Compound; Symmetry; Case; Method; Remark; Result
reaction Ni(acac)2(g) + SiH2Cl2(g) → NiSi(s) + 3 C2H2(g) + 4 CO(g) + 4 H2(g) + 2 HCl(g); -; acac: acetylacetonate; ωB97M(2) with measured sublimation enthalpies and rev-vdW-DF2's formation energy of the solid; the same calculation in ωB97M-V missed its lab check; ΔH_rxn(298 K) 11.28 eV
4H-SiC; P63mc; B on C's site next to interstitial O, 4H polytype, charge +1, Cs symmetry, local vibrational mode: the 3rd highest of 4, mainly a stretch of Si-O, in a phonon gap; PBEsol at r2SCAN's lattice; its lab check passed, but had no case like this; harmonic vibrational frequency 666 cm-1